First-principles data

tetragonal Sr2OTe (P4/nmm) (under an applied pressure of 8 GPa) was studied in r2SCAN, where its hole effective mass mh* harmonically averaged over directions equals 0.639 mₑ and its median optical transition energy equals 6.362 eV.
Within HSE06, hexagonal CuPtSr2 (P6_3/mmc) is found to have a theoretical electronic band gap of 0.00 eV.
PbSnMg2Se4 (R3m) was studied in GW (G0W0@r2SCAN), where its theoretical smallest direct gap equals 1.087 eV.
Within PBEsol, ZrRu3N4 (Cmmm) (at 3 GPa) is found to have a density of electronic states g(E) within roughly 0.2 eV on either side of the Fermi level of 0.905 states/eV per atom.
orthorhombic NbCs3O4 (Imm2) (-1.5% (001) biaxial strain) was studied in r2SCAN, where its strain energy Es equals 2.118 meV atom⁻¹ and its average in-plane stress (tensile positive) equals -0.744 GPa.
rhombohedral BiCdSeS (R3m) was studied in TPSS, where its density of electronic states g(E) within roughly 0.2 eV on either side of the Fermi level equals 0.562 states/eV per atom.
Within PET-OMat-S (machine-learned potential), orthorhombic Cu4Sc2SiGeC2 (Amm2) (remark: without LO-TO splitting) is found to have a highest Γ-point phonon frequency of 694 1/cm.
tetragonal Mn2LaBaS5 (P4/mmm) was studied in MACE-MPA-0 (machine-learned potential), where its average volume per atom equals 23.1 Å^3/atom.
Within PBEsol, trigonal CoNb2 (P-3m1) (at the lattice parameters of Nb2Ru) is found to have a magnetization M of 0.37 μ_B/atom.
Within PBEsol, tetragonal Al2Ba3O6 (I4/mmm) is found to have a hole effective mass mh* harmonically averaged over directions of 1.116 mₑ.
rhombohedral AlAuSe2 (R-3m) was studied in PBEsol, where its E_form equals -0.49 eV/atom.
TiBi2FeO6 (R-3) (-1.5% biaxial strain in the (0001) plane) was studied in r2SCAN, where its magnetization M equals 0.40 μ_B/atom.
monoclinic IrSbSe (P2_1/c) was studied in TM (remark: doubtful: it includes the strain energy of another functional's geometry), where its E_form equals -0.43 eV/atom.
Within OFR2, tetragonal Co2CrGe (P4/mmm) (+1.6% (110) biaxial strain) is found to have a theoretical electronic band gap of 0.00 eV.
monoclinic CaSrP4 (C2) (under an applied pressure of 2 GPa) was studied in vdW-DF3-opt1, where its theoretical electronic band gap equals 0.00 eV.
monoclinic AuCu3Pd (Cm) (under an applied pressure of 12 GPa) was studied in r2SCAN, where its maximum distance from Au to its first-shell neighbors equals 2.700 Å and its change in cell volume equals -6.042 %.
Within MACE-MPA-0 (machine-learned potential), Mn4Pd4Ni (I4/mmm) is found to have an average volume per atom of 15.0 Å^3/atom.
Within PBEsol, tetragonal GaHgSe2 (I4/mcm) (under an applied pressure of 8 GPa) is found to have an average volume per atom of 20.0 Å^3/atom.
triclinic Hg2PbZn3S6 (P1) was studied in r2SCAN, where its elastic Debye temperature θD equals 188.2 K.
Co4PdFe (Cm) was studied in PBEsol, where its magnetization M equals 1.58 μ_B/atom.
hexagonal Li6AsBi (P-6m2) was studied in HSEsol, where its conduction-band effective mass equals 0.27 mₑ.
tetragonal Mo10B4AsP (I422) (uniaxial strain ∥ [100]: -2%) was studied in HSE06, where its average volume per atom equals 12.3 Å^3/atom.
monoclinic AgAuK2Te2 (C2/m) was studied in PET-OMat-S (machine-learned potential), where its bulk elastic modulus equals 12 GPa.
monoclinic NiGe2 (C2/m) was studied in r2SCAN, where its cell parameter a equals 8.303 Å, its unit-cell parameter b equals 3.660 Å, its unit cell dimension c equals 6.963 Å, its density equals 7.531 g cm⁻³, its mean distance to the closest neighbouring atom equals 2.427 Å and its cell angle beta (conventional cell) equals 121.8 degrees.
Within PET-OMat-S (machine-learned potential), Co2B3 (P63/mmc) is found to have an average volume per atom of 8.0 Å^3/atom.
tetragonal Ga2CoFeV2Mo2 (P-4m2) was studied in BEEF-vdW, where its density of electronic states g(E) within roughly 0.2 eV on either side of the Fermi level equals 0.949 states/eV per atom, its spin polarization near the Fermi level equals -50.13 % and its largest local spin magnetic moment μ_spin equals 1.282 μB.
tetragonal Al2Co4MoTa (P4/mmm) (+1.5% (001) biaxial strain) was studied in PBEsol, where its density of electronic states g(E) within roughly 0.2 eV on either side of the Fermi level equals 0.772 states/eV per atom, its spin polarization near the Fermi level equals -20.65 %, its largest local spin magnetic moment μ_spin equals 1.005 μB, its strain energy Es equals 4.505 meV atom⁻¹ and its average in-plane stress (tensile positive) equals 3.904 GPa.
orthorhombic Ag3Ni4Co (Cmmm) was studied in r2SCAN, where its cell parameter a equals 7.183 Å, its unit-cell parameter b equals 7.719 Å, its unit cell dimension c equals 3.781 Å, its density equals 9.778 g cm⁻³ and its mean distance to the closest neighbouring atom equals 2.570 Å.
Within HSE06, TiGe (Cmmm) (on the lattice of TiSi) (remark: doubtful) is found to have a Fermi velocity averaged over the Fermi surface of 5.549 10⁵ m/s.
rhombohedral TiBaP2 (R-3m) was studied in PET-MAD-S 1.6 (machine-learned potential), where its Hill-averaged shear modulus GH equals 48.78 GPa, its polycrystalline Young's modulus (Hill) equals 119.9 GPa, its elastic constant C11 equals 126.2 GPa, its elastic constant C12 equals 35.37 GPa, its elastic constant C13 equals 45.38 GPa and its elastic constant C33 equals 166.9 GPa.
monoclinic C10H6Tl2F4N4 (C2/m) was studied in r2SCAN+D3(BJ), where its theoretical electronic band gap equals 1.94 eV.
tetragonal Al2ZnSe2S2 (P-4) was studied in TASK, where its conduction-band effective mass equals 0.38 mₑ.